Relaxed structures from a DFT study of interstitial Cr in Al2SbAs (P-4m2)

They can include metastable forms and reference structures, such as a clean host or a free molecule. Learned potentials proposed many of the starting structures, and made any amorphous part.

A periodic cell (Al24As12CrSb12, net moment 6 μB), relaxed in HSE06:
49
Lattice="-4.1789 -8.3578 -5.9181 4.1789 -8.3578 5.9181 -8.3578 4.1789 5.9181" pbc="T T T"
As -2.087 -10.455 -2.949
As -6.332 -6.271 -2.923
Al -2.102 -12.551 -1.606
Al -6.273 -8.375 -1.586
Al -2.088 -8.368 -1.601
Al -6.262 -4.154 -1.606
Al -2.086 -4.172 -1.61
Sb -4.181 -12.532 0.005
Sb -0.01 -12.525 0.002
Sb -8.35 -8.357 0.02
Sb -4.178 -8.353 0
Sb -8.35 -4.184 -0.001
Sb -4.172 -4.179 -0.014
Sb -0.003 -4.184 -0.003
Sb -0.019 -0.019 0.004
Al -4.175 -10.443 1.593
Al 0.007 -10.431 1.599
Al -8.377 -6.27 1.603
Al -4.161 -6.26 1.579
Al -0.008 -6.269 1.591
Al -4.141 -2.092 1.578
Al 0.011 -2.11 1.607
Al -0.096 -14.63 1.66
Al -8.258 -2.083 1.659
As -2.089 -10.444 2.946
As -6.26 -6.207 2.928
As -10.442 -2.092 2.946
As -6.27 -10.448 2.971
As 2.086 -10.444 2.962
As -2.089 -6.264 2.958
As 2.081 -6.269 2.954
As -6.196 -2.091 2.986
As -2.076 -2.092 2.961
Al -6.278 -12.629 4.252
Al -2.071 -8.359 4.296
Al -6.264 -8.266 4.252
Al 2.077 -8.348 4.303
Al -6.253 -4.169 4.344
Al -2.084 -4.18 4.317
Al -6.258 -0.013 4.344
Cr -6.267 -10.447 5.918
Sb 0.003 -8.362 5.91
Sb -4.157 -8.345 5.911
Sb -8.357 -4.174 5.914
Sb -4.162 -4.176 5.93
Al -4.207 -6.261 7.513
Al -0.016 -6.274 7.489
Al -4.191 -2.089 7.522
As -2.1 -6.331 8.849

A periodic cell (Al24As12CrSb12, charge +4, net moment 2 μB), relaxed in HSE06 with forces of up to 0.15 eV/Å left:
49
Lattice="-4.1789 -8.3578 -5.9181 4.1789 -8.3578 5.9181 -8.3578 4.1789 5.9181" pbc="T T T"
As -2.118 -10.464 -2.877
As -6.316 -6.308 -2.946
As -2.114 -6.283 -2.877
Al -6.19 -4.187 -1.701
Al -6.282 -8.38 -1.578
Al -2.12 -12.654 -1.514
Al -2.15 -4.105 -1.499
Al -2.126 -8.379 -1.406
Sb -8.315 -4.192 -0.045
Sb -0.013 -4.199 0.02
Sb -4.255 -8.373 0.058
Sb -4.25 -4.216 0.057
Al -4.182 -10.476 1.601
Al -0.016 -10.472 1.625
Al -4.195 -6.303 1.64
Al -0.036 -6.287 1.65
Cr -10.457 -4.199 1.569
Al -4.205 -2.101 1.609
Al -0.063 -14.593 1.661
Al -8.338 -6.343 1.688
Al -0.095 -2.159 1.684
Al -8.331 -2.047 1.69
As -6.259 -10.457 2.961
As -2.098 -10.449 2.952
As -6.267 -6.282 3.004
As -2.107 -6.29 2.982
As -6.263 -2.107 2.999
As -2.151 -2.11 3.004
Al -6.31 -12.559 4.223
Al 1.957 -8.379 4.208
Al -6.256 -8.387 4.31
Al -2.055 -8.379 4.309
Al -6.275 -4.195 4.336
Al -2.1 -4.215 4.328
Al -6.297 -0.007 4.32
Sb -8.333 -8.377 5.906
Sb -4.157 -8.392 5.896
Sb 4.104 -8.39 5.887
Sb -4.184 -4.2 5.908
Sb -0.037 -4.182 5.925
Sb -4.21 -0.003 5.907
Sb 0.011 -8.374 5.95
Sb -8.329 -4.191 5.954
Al -4.17 -6.289 7.533
Al -0.013 -6.267 7.497
Al -4.165 -2.112 7.531
As -6.267 -6.312 8.86
As -2.088 -6.303 8.872
As -6.259 -2.095 8.854

A periodic cell (Al24As12CrSb12, charge +3, net moment 3 μB), relaxed in DD-RSH-CAM:
49
Lattice="-4.1789 -8.3578 -5.9181 4.1789 -8.3578 5.9181 -8.3578 4.1789 5.9181" pbc="T T T"
As -2.093 -10.478 -2.945
As -6.373 -6.275 -2.882
Al -2.112 -4.159 -1.656
Al -2.133 -12.57 -1.607
Al -6.258 -8.397 -1.571
Al -2.112 -8.39 -1.634
Al -6.239 -4.133 -1.614
Sb -4.181 -12.509 0.029
Sb -0.01 -12.524 -0.014
Sb -8.335 -8.372 0.031
Sb -4.169 -8.36 0.003
Sb -8.355 -4.181 -0.024
Sb -4.166 -4.192 -0.02
Sb -0.038 -4.186 -0.037
Al -4.152 -10.43 1.622
Al 0.029 -10.402 1.611
Al -8.392 -6.28 1.626
Al -4.142 -6.268 1.572
Al -0.036 -6.267 1.594
Al -4.111 -2.101 1.563
Al 0.013 -2.13 1.627
Al -0.181 -14.63 1.681
Al -8.187 -2.089 1.685
As -10.457 -2.096 2.845
As -2.063 -10.442 2.937
As 2.053 -6.267 2.95
As -6.257 -6.159 2.894
As 2.089 -10.418 2.97
As -2.099 -6.268 2.971
As -6.15 -2.09 3.001
As -2.068 -2.095 2.962
As -6.26 -10.435 3.075
Al -6.273 -12.704 4.23
Al -6.273 -8.18 4.236
Al -2.052 -8.37 4.284
Al 2.055 -8.32 4.301
Al -2.06 -4.181 4.318
Al -6.237 -4.155 4.365
Al -6.257 -0.025 4.37
Cr -6.268 -10.446 5.925
Sb -4.17 -8.355 5.889
Sb -0.001 -8.367 5.918
Sb -8.376 -4.165 5.873
Sb -4.133 -4.166 5.938
Al -4.219 -6.256 7.529
Al -0.014 -6.27 7.473
Al -4.204 -2.094 7.582
As -2.098 -6.377 8.82
Sb -4.184 -4.194 11.819

A periodic cell (Al24As12CrSb12, charge +2, net moment 4 μB), relaxed in DD-RSH-CAM:
49
Lattice="-4.1789 -8.3578 -5.9181 4.1789 -8.3578 5.9181 -8.3578 4.1789 5.9181" pbc="T T T"
As -2.079 -10.461 -2.923
As -6.361 -6.262 -2.888
As -2.086 -6.264 -2.932
Al -2.08 -12.575 -1.608
Al -6.269 -8.383 -1.578
Al -2.085 -8.381 -1.574
Al -2.098 -4.151 -1.573
Al -6.275 -4.126 -1.601
Sb -4.16 -12.534 -0.008
Sb -4.179 -8.352 0.002
Sb 0.005 -8.36 0.008
Sb -8.351 -8.348 0.013
Sb -12.513 -4.161 0.011
Sb -4.198 -4.179 0
Sb -0.013 -4.17 0.022
Sb -8.402 -4.146 -0.012
Al -4.154 -10.447 1.568
Al 0.045 -10.435 1.61
Al -8.409 -6.26 1.593
Al -4.154 -6.266 1.576
Al -0.016 -6.272 1.599
Al -4.134 -2.089 1.577
Al 0.03 -2.095 1.63
Al -0.115 -14.622 1.733
Al -8.248 -2.081 1.721
As -6.27 -10.453 2.93
As -2.072 -10.451 2.922
As -6.277 -6.182 2.885
As 2.101 -10.434 2.991
As -2.094 -6.278 2.967
As -6.18 -2.086 3.01
As -2.07 -2.086 2.958
Al -6.289 -12.65 4.18
Al -6.274 -8.25 4.176
Al -2.071 -8.383 4.285
Al 2.087 -8.321 4.311
Al -2.063 -4.183 4.304
Al -6.256 -4.175 4.356
Al -6.275 -0.006 4.364
Cr -6.271 -10.446 5.927
Sb -8.321 -8.378 5.924
Sb -4.199 -8.386 5.888
Sb 0.001 -8.366 5.909
Sb -4.143 -4.19 5.91
Al -4.232 -6.274 7.495
Al -0.012 -6.271 7.469
Al -4.205 -2.097 7.492
As -2.113 -6.361 8.807
As -6.271 -2.092 8.859

A periodic cell (Al24As12CrSb12, charge +1, net moment 5 μB), relaxed in DD-RSH-CAM:
49
Lattice="-4.1789 -8.3578 -5.9181 4.1789 -8.3578 5.9181 -8.3578 4.1789 5.9181" pbc="T T T"
As -2.087 -10.455 -2.949
As -6.327 -6.271 -2.915
Al -2.101 -12.551 -1.608
Al -6.271 -8.377 -1.58
Al -2.086 -8.371 -1.595
Al -6.258 -4.153 -1.601
Al -2.09 -4.166 -1.601
Sb -4.175 -12.532 0.002
Sb -0.015 -12.518 0.003
Sb -8.352 -8.358 0.014
Sb -4.175 -8.355 0
Sb -8.348 -4.19 -0.002
Sb -4.175 -4.176 -0.006
Sb -0.008 -4.184 0
Sb -0.027 -0.023 0.006
Al -4.168 -10.444 1.587
Al 0.01 -10.428 1.6
Al -8.379 -6.274 1.598
Al -4.159 -6.263 1.576
Al -0.008 -6.27 1.588
Al -4.146 -2.091 1.582
Al 0.008 -2.111 1.608
Al -0.099 -14.626 1.658
Al -8.258 -2.084 1.656
As -2.085 -10.445 2.948
As -6.262 -6.213 2.92
As -6.27 -10.45 2.959
As 2.09 -10.443 2.962
As -2.087 -6.264 2.957
As 2.081 -6.27 2.952
As -10.443 -2.09 2.956
As -6.204 -2.091 2.995
As -2.078 -2.092 2.964
Al -6.282 -12.63 4.255
Al -2.066 -8.358 4.296
Al -6.267 -8.267 4.253
Al 2.073 -8.348 4.305
Al -6.256 -4.175 4.348
Al -2.079 -4.181 4.317
Al -6.265 -0.007 4.35
Cr -6.27 -10.445 5.921
Sb 0.003 -8.364 5.914
Sb -4.15 -8.343 5.907
Sb -8.356 -4.176 5.915
Sb -4.159 -4.174 5.923
Al -4.204 -6.258 7.505
Al -0.008 -6.272 7.483
Al -4.197 -2.089 7.513
As -2.098 -6.326 8.841

A periodic cell (Al24As12CrSb12, net moment 4 μB), relaxed in DD-RSH-CAM:
49
Lattice="-4.1789 -8.3578 -5.9181 4.1789 -8.3578 5.9181 -8.3578 4.1789 5.9181" pbc="T T T"
As -2.087 -10.454 -2.95
As -6.336 -6.272 -2.922
Al -2.105 -12.549 -1.608
Al -6.272 -8.375 -1.585
Al -2.089 -8.368 -1.601
Al -6.259 -4.155 -1.608
Al -2.086 -4.172 -1.611
Sb -4.182 -12.532 0.005
Sb -0.017 -12.518 0.002
Sb -8.349 -8.358 0.02
Sb -4.178 -8.354 0
Sb -8.343 -4.191 -0.001
Sb -4.171 -4.179 -0.014
Sb -0.004 -4.185 -0.003
Sb -0.025 -0.024 0.005
Al -4.175 -10.443 1.593
Al 0.006 -10.427 1.601
Al -8.375 -6.272 1.604
Al -4.161 -6.26 1.579
Al -0.008 -6.269 1.592
Al -4.139 -2.093 1.578
Al 0.01 -2.112 1.609
Al -0.1 -14.628 1.661
Al -8.254 -2.084 1.66
As -2.09 -10.444 2.947
As -6.259 -6.204 2.927
As -10.443 -2.092 2.948
As -6.27 -10.448 2.97
As 2.085 -10.444 2.961
As -2.089 -6.263 2.957
As 2.08 -6.268 2.954
As -6.192 -2.092 2.988
As -2.076 -2.092 2.963
Al -6.277 -12.632 4.251
Al -2.069 -8.358 4.294
Al -6.266 -8.263 4.25
Al 2.075 -8.348 4.301
Al -6.253 -4.168 4.345
Al -2.084 -4.18 4.316
Al -6.259 -0.014 4.345
Cr -6.267 -10.447 5.918
Sb 0.003 -8.363 5.911
Sb -4.151 -8.341 5.911
Sb -8.357 -4.173 5.914
Sb -4.16 -4.175 5.93
Al -4.206 -6.259 7.514
Al -0.017 -6.273 7.489
Al -4.192 -2.089 7.523
As -2.099 -6.334 8.847

A periodic cell (Al24As12CrSb12, charge +4, net moment 4 μB), relaxed in DD-RSH-CAM:
49
Lattice="-4.1789 -8.3578 -5.9181 4.1789 -8.3578 5.9181 -8.3578 4.1789 5.9181" pbc="T T T"
As -2.117 -10.471 -2.879
As -6.312 -6.3 -2.946
As -2.109 -6.267 -2.886
Al -6.178 -4.183 -1.69
Al -6.281 -8.379 -1.585
Al -2.121 -12.642 -1.521
Al -2.114 -4.112 -1.507
Al -2.117 -8.374 -1.413
Sb -8.272 -4.171 -0.053
Sb -4.248 -8.373 0.046
Sb -4.216 -4.21 0.029
Sb 0.001 -4.217 0.019
Cr -10.471 -4.205 1.527
Al -0.079 -14.604 1.626
Al -4.193 -10.477 1.622
Al -0.02 -10.472 1.621
Al -4.19 -6.294 1.645
Al -4.198 -2.102 1.616
Al -8.323 -6.338 1.67
Al -0.029 -6.29 1.655
Al -0.103 -2.171 1.663
Al -8.313 -2.033 1.674
As 2.076 -10.487 2.94
As -2.097 -10.443 2.948
As -6.271 -10.472 2.98
As -6.263 -6.287 3.001
As -2.104 -6.289 2.98
As -6.258 -2.106 2.999
As -2.144 -2.113 3.004
Al 1.963 -8.389 4.228
Al -6.302 -12.563 4.282
Al -6.276 -8.386 4.318
Al -2.072 -8.376 4.321
Al -6.284 -4.197 4.328
Al -2.102 -4.214 4.327
Al -6.288 -0.013 4.327
Sb -8.351 -8.367 5.908
Sb -4.179 -8.364 5.89
Sb -0.007 -8.375 5.932
Sb 4.059 -8.408 5.885
Sb -4.192 -4.201 5.899
Sb -0.036 -4.185 5.921
Sb -4.201 -0.022 5.905
Sb -8.328 -4.188 5.954
Al -0.02 -6.272 7.515
Al -4.175 -6.28 7.563
Al -4.17 -2.119 7.56
As -2.092 -6.298 8.892
As -6.269 -2.105 8.867
